Calculated properties

Compound	Case	Method	Remark	Infrared intensity gained (per cell, as that of one line of the same height) [km/mol]
bare silicon (001) surface with a 2×1 reconstruction	gain peak (mostly the Ge-H stretch of GeH bonded to Ge and two Si) in the infrared difference spectrum (after less before, reacting groups only, field normal to the surface, 20 cm-1 line width) of the step SiHCl3(g) → SiCl3* + H* (at the two atoms of one dimer (bare Ge and bare Ge)), 2.4 nm² cell	r2SCAN+rVV10	not checked against measurements; the product may have lower forms	14
SiO2(101) (α-cristobalite, 4.9 single silanols/nm²)	gain peak (mostly the O-H stretch of OH bonded to Hf and Si) in the infrared difference spectrum (after less before, reacting groups only, field normal to the surface, 20 cm-1 line width) of the step Hf-O-H* + GaMe3 → Hf-O-GaMe2* + CH4 (earlier: HfCl4 binds at O-H and loses Cl as HCl, then H2O replaces the grafted group's Cl with OH, releasing HCl (three times)), 1.6 nm² cell	r2SCAN+rVV10	not checked against measurements; the product may have lower forms	16
hydroxylated m-HfO2(-111) surface (OH coverage: 2.3 nm⁻² terminal, 2.3 nm⁻² bridging)	gain peak (mostly the wag of CH2 bonded to two C) in the infrared difference spectrum (after less before, reacting groups only, field normal to the surface, 20 cm-1 line width) of the step O-H* + Si(nPr)Cl3 → O-Si(nPr)Cl2* + HCl, 1.3 nm² cell	r2SCAN+rVV10	not checked against measurements; the product may have lower forms	1.8